Computed values

LAK + Boltzmann transport run on bare, flat fcc Rh(511) surface, primitive surface cell (remark: the same calculation in r2SCAN missed its lab check) finished: 1 − p, with p the Fuchs specularity parameter (0 for specular reflection) = 0.790, dρ/d(1/t) per surface in the thick-film limit, averaged over transport directions = 5.11 μΩ cm nm, (ρ_film − ρ0)·t/2 for a thick film with two identical surfaces, j ∥ [01-1] = 4.05 μΩ cm nm, (ρ_film − ρ0)·t/2 for a thick film with two identical surfaces, j ∥ [2-5-5] = 6.16 μΩ cm nm, fraction of drift momentum lost in electron scattering, 1 - p, before relaxation (0 if specular) = 0.760, resistivity size-effect coefficient per surface, Δρ × t, thick-film limit, diffuse limit (p = 0) = 6.46 μΩ cm nm
r2SCAN + Boltzmann transport run on IrAl(110) (CsCl structure) roughened with 0.5 ML of native adatoms randomly placed on lattice sites, mean of 2 samples, 101 Å² surface cell (remark: this method missed its lab check on pure metals; a wider cell would probably scatter more) finished: 1 − p, with p the Fuchs specularity parameter (0 for specular reflection) = 0.454, dρ/d(1/t) per surface in the thick-film limit, averaged over transport directions = 19.74 μΩ cm nm, (ρ_film − ρ0)·t/2 for a thick film with two identical surfaces, j ∥ [001] = 18.10 μΩ cm nm, (ρ_film − ρ0)·t/2 for a thick film with two identical surfaces, j ∥ [1-10] = 21.29 μΩ cm nm
PBEsol + Boltzmann transport run on Pd/Si-terminated Fe2P-type Pd2Si(0001) with 12.4 O atoms per nm², deposited at random and annealed, mean of 2 samples, cut with its top layer 1.75 Å above the next (Pd/Si) layer, termination variant 1, 145 Å² surface cell (remark: the same calculation in r2SCAN missed its lab check on pure metals; some of the deposited atoms didn't stay) finished: 1 − p, with p the Fuchs specularity parameter (0 for specular reflection) = 0.540, (ρ − ρ_bulk)·d per surface of a thick film = 27.95 μΩ cm nm
r2SCAN + Boltzmann transport run on C-adsorbed NiAl(100) (CsCl prototype, Al-terminated, one adsorbate atom per supercell), 131 Å² surface cell (remark: this method missed its lab check on pure metals) finished: 1 − p, with p the Fuchs specularity parameter (0 for specular reflection) = 0.434, (ρ − ρ_bulk)·d per surface of a thick film = 4.93 μΩ cm nm, effective diffuse-scattering area per defect = 54.0 Å², increase in ρt over the clean surface, normalized to 1 defect per nm² = 6.14 μΩ cm nm